We ran ωB97M-V//ωB97X-D3(BJ) on the gas-phase protolysis SiCl(NH2)3 + NH3 → Si(NH2)4 + HCl (remark: this method missed its lab check on activation energies) and found that its enthalpy of the singlet transition state for step 1 of 2 relative to the separated reactants at 298 K is 23.4 kJ/mol. When F on O's site next to a vacancy of O in alpha-quartz SiO2 [P3221] (net spin 0 μB at charge +3 and 1 μB at charge +2, in a metastable form at charge +3) is calculated with HISS (remark: one charge is never the lowest (negative U); the pair isn't bound at some charges; an unsure charge correction; such values missed their lab check), the vertical emission energy for radiative electron capture at charge state +3 is 3.81 eV and the vertical optical transition energy for hole ionization at q = +3 is 5.16 eV. When the H-N pair (Hᵢ–N_O) in c-indium oxide (overall spin moment 1 μB when the defect charge is +3, 0 μB when it is +2, metastable arrangement when it is +2) is calculated with HSE06 (remark: it has rearranged away from the named sites; one charge is never the lowest (negative U); a lower electronic state was found; the pair isn't bound at some charges; the host also self-traps holes; such energies were too low in their lab check), the vertical emission energy for recombination of a valence band hole with the defect in charge state +2 is 0.07 eV. We ran rev-vdW-DF2//r2SCAN+rVV10 on initially clean rutile GeO₂(110) with 2.8 O atoms per nm² each replaced by 2 F atoms (periodic surface cell, 1.07 nm² in area) (remark: sensitive to the slab's thickness) and found that its modification-induced vacuum level shift, measured against the potential deep inside the slab is 0.71 eV. When a Ti atom (in C12H21O2Ti; bonded to 2 O and 5 C, and to O of the surface) of the adsorbed product of the step O-H* + Ti(C5Me5)(OMe)3 → O-Ti(C5Me5)(OMe)2* + MeOH on hydroxylated anatase TiO2(001), with 4.7 terminal OH per nm² (coverage 0.78 per nm²) is calculated with r2SCAN ΔSCF on r2SCAN+rVV10 geometries (remark: not checked against measurements; the real surface's full reconstruction is left out; the product may have lower forms; less sure for a transition metal in a compound), the core-level Ti 2p3/2 binding-energy shift (relative to Ti bonded to 3 O and 5 C in gaseous Ti(C5Me5)(OMe)3) is 0.48 eV, the initial-state part of the Ti 2p3/2 shift (relative to Ti bonded to 3 O and 5 C in gaseous Ti(C5Me5)(OMe)3) is 1.43 eV and the final-state (screening) part of the Ti 2p3/2 shift (relative to Ti bonded to 3 O and 5 C in gaseous Ti(C5Me5)(OMe)3) is -0.95 eV. When the H-Ca pair (Hᵢ–Ca_Zr) in m-zirconia (ground-state configuration in each charge state) is calculated with r²SCAN (remark: the pair may not be bound; not checked against measurements), the lowest of the three principal elastic dipole components, charge -3, Fermi level pinned to the VBM (positive = lattice dilation) is 8.3 eV, the middle of the three eigenvalues of the elastic dipole P, charge state q = -3, Fermi level pinned at the VBM, P > 0 for expansion is 12.2 eV and the P_max(q = -3, EF = E_VBM), largest eigenvalue of the elastic dipole tensor (positive = expansion) is 23.2 eV. We ran HSE06 on Al on Hf's site next to interstitial H in HfO2 [Pca21] (charge +1, spin 1/2, about C1 symmetry, nucleus: O with 2 Hf at 2.04 to 2.13 Å and 1 O at 2.29 Å, with the most spin) (remark: a lower, rearranged state exists; the electron may be partly the host's own) and found that its smallest-magnitude principal value of the ¹⁷O hyperfine tensor is 54.2 MHz, its intermediate-magnitude principal value of the ¹⁷O hyperfine tensor is 55.8 MHz, its principal component of A(¹⁷O) with the largest absolute value is -243 MHz and its core-polarisation term of the isotropic ¹⁷O HFCC is 85.3 MHz. When Ru on Zn's site in Zn4SeS3 [P-43m] (an ordered alloy, with the pure elements as reservoirs) is calculated with r2SCAN with HSE06 band edges (remark: not checked against measurements), the energy of defect formation with the Fermi level at the gap centre is 3.36 eV and the lowest-formation-energy charge state at midgap is 0.00 e. We ran r2SCAN+rVV10 on a bilayer of MoSSe (S-Mo-Se from the bottom) on MoSSe (Se-Mo-S from the bottom) with its upper layer shifted 1/6 of the cell's long diagonal from AbA AbA stacking (under a vertical pressure of 1 GPa, sites lettered from the bottom, anions in capitals, AbA BcB is at 1/3) (remark: not checked against measurements) and found that its enthalpy relative to AbA BcB stacking is 67.71 meV per unit cell, its interlayer spacing d (between the facing atomic planes) is 3.296 Å and its Δφ (electrostatic potential in vacuum, above minus below) is -14.6 mV. When Mn on C's site in 4H-SiC (4H polytype, quasi-cubic (k) C site, charge +2, 3 unpaired electrons, Mn relaxed off the site, like an interstitial beside a vacancy) is calculated with HSE06 (partly with r2SCAN force constants) + T-matrix (remark: not checked against measurements; the defect's scattering is probably a little low; a charged defect's resonance can depend on the cell's size; leaves out scattering by the defect's spin or reorientation; from a small supercell, whose images affect the defect strongly), the lowest resonant phonon-scattering frequency, sharp or broad, from the scattering phase shifts is 4.1 THz. We ran DD-PBE0 on the fluorine-on-oxygen substitutional defect in amorphous indium-gallium-zinc oxide (In:Ga:Zn molar ratio of 2:1:1) (former O site (originally 2 × Ga at 1.86/1.88 Å, 1 × Zn at 2.10 Å, 1 × In at 2.14 Å)) (remark: a learned potential made the glass; not checked against measurements; one site in one model; includes a lasting rearrangement of the glass) and found that its Fermi level, counted upwards from the conduction band minimum, at which the ion takes two electrons and parts into a neutral O vacancy and a distant ion (charge +1) is 0.34 eV. We ran r²SCAN on dissolved Nb in Ta4N5 [I4/m] (rich limits set by the pure elements or spontaneous vacancies, ignoring other compounds) (remark: not checked against measurements) and found that its equilibrium Ea for interstitial diffusion from the ground-state site, Ta-rich is 5.67 eV and its equilibrium Ea for interstitial diffusion from the ground-state site, N-rich is 7.62 eV.